Simulation summary

AgGaSSe (Cc) / mBJ / mean electron mass: 0.21 electron masses
indium gallium aluminum phosphide (InGaAlP3) (Cm), P = 4 GPa / r2SCAN meta-GGA (remark: doubtful) / mean electron mass: 0.35 electron masses
indium gallium aluminum oxide (InGaAl2O6) (R3) / PBE+D3(BJ) / mean electron mass: 0.30 electron masses
copper gallium chloride (CuGaCl4) (P2/m) / PBE+D3(BJ) / mean electron mass: 0.68 electron masses